Simulation summary

## clinosafflorite (cobalt diarsenide)
r2SCAN meta-GGA results
remark: By 300 K the gap moves by over half of itself, which is too much for a theory of second order
Frohlich mass (hole): 0.49 mₑ
electron Fröhlich mass: 1.1 mₑ

## Th3P4 [I-43d]
r2SCAN meta-GGA results
Frohlich mass (hole): 0.83 mₑ
electron Fröhlich mass: 0.31 mₑ

## PKU-5 (Al4B6O15)
r2SCAN meta-GGA results
Frohlich mass (hole): 5.4 mₑ
electron Fröhlich mass: 0.62 mₑ

## Ge(TeO3)2 [P21/c, #14]
r2SCAN meta-GGA results
Frohlich mass (hole): 2.9 mₑ
electron Fröhlich mass: 2.0 mₑ

## β-magnesium molybdate
r2SCAN meta-GGA results
Frohlich mass (hole): 3.8 mₑ
electron Fröhlich mass: 4.0 mₑ

## ordered CdSe0.25S0.75 [Pmn21, #31]
r2SCAN meta-GGA results
Frohlich mass (hole): 0.95 mₑ
electron Fröhlich mass: 0.14 mₑ

## paratellurite (tellurium(IV) oxide)
r2SCAN meta-GGA results
Frohlich mass (hole): 2.5 mₑ
electron Fröhlich mass: 1.1 mₑ

## ordered CdTe0.5Se0.5 [P-4m2, #115]
r2SCAN meta-GGA results
Frohlich mass (hole): 0.49 mₑ
electron Fröhlich mass: 0.091 mₑ

## InAlN2 [Pmc21]
r2SCAN meta-GGA results
Frohlich mass (hole): 1.5 mₑ
electron Fröhlich mass: 0.21 mₑ

## CsMgAs [P4/nmm, #129]
r2SCAN meta-GGA results
Frohlich mass (hole): 1.1 mₑ
electron Fröhlich mass: 0.46 mₑ

## beta-trigermanium tetranitride [P63/m, #176]
r2SCAN meta-GGA results
Frohlich mass (hole): 4.6 mₑ
electron Fröhlich mass: 0.26 mₑ

## 1T-ZrSe2 [P-3m1]
r2SCAN meta-GGA results
Frohlich mass (hole): 1.2 mₑ
electron Fröhlich mass: 0.65 mₑ